At the r2SCAN+rVV10 level, ZrO$_2$ with the monoclinic P21/c crystal structure (-2% biaxial strain relative to the polar phase's (011) plane, lowest-energy orientation for this phase) shows a mean in-plane stress (positive if tensile) of 4.0 GPa.